Simulation summary

The recoil ejection of WCl from the surface of initially bare W(110), then modified (added Cl: 10.6 per nm²) (kick along the outward normal to the group WCl as a whole, which has 10 W-W bonds to the surface and whose W lies 2.38 Å below the highest atom, 0.85 nm² cell at 0 K) was studied in r2SCAN, where its mean length of its W-W bonds to the surface (before the kick) equals 2.90 Å, its W-Cl bond length within the group (before the kick) equals 2.38 Å, its total Bader charge of the group (before the kick) equals -0.21 e, its Bader charge of the kicked W (before the kick) equals 0.35 e and its mean Bader charge of the W bonded to it (before the kick) equals 0.22 e.